DFT results

## periodic (111) heterostructure of alternating BaTiO$_{3}$ and CaTiO$_{3}$ perovskite layers, 1 and 1 cation planes in turn, stress-free, space group R3
r²SCAN+rVV10 results
remark: not checked against measurements
maximum O displacement from the ideal position: 0.29 angstrom

## perovskite BaZrO3 with 1 Zn for Ba in 8 formula units, stress-free, space group P1
r²SCAN+rVV10 results
remark: not checked against measurements
maximum O displacement from the ideal position: 0.63 angstrom

## Ce-doped SrHfO$_{3}$ perovskite (1 Ce replacing Hf per 8 f.u.), stress-free, space group P-1
r²SCAN+rVV10 results
remark: not checked against measurements
maximum O displacement from the ideal position: 0.58 angstrom

## periodic (110) heterostructure of alternating SrTiO$_{3}$ and CaTiO$_{3}$ perovskite layers, 1 and 3 cation planes in turn, stress-free, space group Pcc2
r²SCAN+rVV10 results
remark: not checked against measurements
maximum O displacement from the ideal position: 0.43 angstrom

## Ce-doped SrZrO$_{3}$ perovskite (1 Ce replacing Zr per 8 f.u.), stress-free, space group P-1
r²SCAN+rVV10 results
remark: not checked against measurements
maximum O displacement from the ideal position: 0.60 angstrom

## perovskite KTaO3 with 2 Nb for Ta in 8 formula units, one quasi-random cell, stress-free, space group Cm
r²SCAN+rVV10 results
remark: not checked against measurements
maximum O displacement from the ideal position: 0.01 angstrom